Simulation summary

We ran r²SCAN on diffusive transport of phosphorus along the Σ3[11̄0](112) symmetric tilt GB in iridium (fcc) (remark: this method missed its lab check) and found that its energy of the segregated solute minus that at its most stable site in bulk Ir is -1.37 eV.
We ran RPBE on Sn diffusion along the Ir(111)/Ti-terminated TiN(111) coincidence interface (surface cell ratio 16:13, misorientation 13.9°, ε1 = 0.8% and ε2 = 0.8% in TiN) (remark: the same calculation in r2SCAN missed its lab check; an idealized interface; metastable, as the host can rebuild around the defect) and found that its energy of the segregated solute minus that at its most stable site in bulk Ir is -0.37 eV.